{"compound": "Cr2Ga2SeS5", "space_group": "Cm", "system": "spins ferromagnetic", "method": "DFT-LDA", "formation enthalpy [eV/atom]": -0.75}
{"compound": "NiMo8", "space_group": "I4/mmm", "method": "optB88-vdW", "remark": "doubtful: it includes the strain energy of another functional's geometry", "formation enthalpy [eV/atom]": 0.10}
{"compound": "Au2RbPSe4", "space_group": "I222", "method": "DFT (PBEsol)", "formation enthalpy [eV/atom]": -0.32}
{"compound": "TiSn2S4Se2", "space_group": "P3m1", "method": "r2SCAN+D3(BJ)", "formation enthalpy [eV/atom]": -0.82}
{"compound": "ZrHfSe4", "space_group": "P2/m", "method": "OFR2", "remark": "doubtful: it includes the strain energy of another functional's geometry", "formation enthalpy [eV/atom]": -1.46}
{"compound": "CuCo3MoTa", "space_group": "R3m", "method": "DFT (PBEsol)", "formation enthalpy [eV/atom]": -0.02}
{"compound": "Bi3Se3O2", "space_group": "I4/mmm", "method": "r2SCAN+D3(BJ)", "formation enthalpy [eV/atom]": -0.80}
{"compound": "Ca2AsH", "space_group": "P4/nmm", "method": "HSE06 hybrid DFT", "formation enthalpy [eV/atom]": -1.03}
{"compound": "cubic palladium diselenide", "method": "optPBE-vdW", "formation enthalpy [eV/atom]": -0.24}
{"compound": "ZnAg2SiO4", "space_group": "I-4", "method": "DFT-LDA", "remark": "doubtful: it includes the strain energy of another functional's geometry", "formation enthalpy [eV/atom]": -1.62}
{"compound": "TaTi3P2", "space_group": "I4mm", "method": "r2SCAN meta-GGA", "formation enthalpy [eV/atom]": -1.02}
{"compound": "LiGeP", "space_group": "R3m", "method": "RPA@r2SCAN", "formation enthalpy [eV/atom]": -0.35}
{"compound": "Co2ZrSi2", "space_group": "I4/mmm", "method": "r2SCAN meta-GGA", "formation enthalpy [eV/atom]": -0.76}
{"compound": "Pt5Ni2Ge4", "space_group": "P3m1", "method": "mBEEF", "remark": "doubtful: it includes the strain energy of another functional's geometry", "formation enthalpy [eV/atom]": -0.37}
{"compound": "In5CdLa", "space_group": "P4/mmm", "method": "rev-vdW-DF2", "remark": "doubtful: it includes the strain energy of another functional's geometry", "formation enthalpy [eV/atom]": -0.24}
{"compound": "Ta2W6Cr3", "space_group": "C2/m", "method": "r2SCAN meta-GGA", "formation enthalpy [eV/atom]": 0.14}
{"compound": "Ba4Sr6CoPd", "space_group": "Pmmm", "method": "MACE-MPA-0 (machine-learned potential)", "formation enthalpy [eV/atom]": -0.02}
{"compound": "AlPtTa6", "space_group": "Pm-3", "method": "DFT-LDA", "remark": "doubtful: it includes the strain energy of another functional's geometry", "formation enthalpy [eV/atom]": -0.26}
{"compound": "ZnHg5Se5Te", "space_group": "Pmm2", "method": "PBEsol+D3", "formation enthalpy [eV/atom]": -0.21}
{"compound": "Nb4ScZrHf2", "space_group": "Cm", "method": "PET-OMAD-S (machine-learned potential)", "formation enthalpy [eV/atom]": 0.09}
{"compound": "Co5Ni3Ru2", "space_group": "Amm2", "method": "DFT (PBEsol)", "formation enthalpy [eV/atom]": 0.09}
{"compound": "NbTaC2", "space_group": "P-6m2", "method": "DFT-LDA", "formation enthalpy [eV/atom]": -0.58}
{"compound": "AuNi4Pt5", "space_group": "P4/mmm", "method": "DFT (PBEsol)", "formation enthalpy [eV/atom]": -0.05}
{"compound": "TiScNa2S4", "space_group": "P2/m", "method": "r2SCAN meta-GGA", "formation enthalpy [eV/atom]": -1.80}
{"compound": "MgSnZnSe3", "space_group": "P3m1", "method": "r2SCAN meta-GGA", "formation enthalpy [eV/atom]": -0.76}
{"compound": "B6P3BiSb2", "space_group": "P3m1", "method": "GAM", "formation enthalpy [eV/atom]": 0.40}
{"compound": "RbTlSc2S4", "space_group": "P-6m2", "method": "SevenNet-0 (machine-learned potential)", "formation enthalpy [eV/atom]": -1.56}
{"compound": "Rb2SeI6", "space_group": "Fm-3m", "method": "DFT (PBEsol)", "formation enthalpy [eV/atom]": -0.90}
{"compound": "SnSr3Ge5P6", "space_group": "Cm", "method": "DFT-LDA", "remark": "doubtful: it includes the strain energy of another functional's geometry", "formation enthalpy [eV/atom]": -0.50}
{"compound": "Ru2N", "space_group": "I4_1/amd", "method": "rMS-RPBEl", "remark": "doubtful: it includes the strain energy of another functional's geometry", "formation enthalpy [eV/atom]": 0.66}
{"compound": "Ti3InN", "space_group": "Pm-3m", "method": "DFT-LDA", "remark": "doubtful: it includes the strain energy of another functional's geometry", "formation enthalpy [eV/atom]": -1.10}
{"compound": "Ge3Cl2Br4", "space_group": "P-3m1", "method": "rev-vdW-DF2", "formation enthalpy [eV/atom]": -0.85}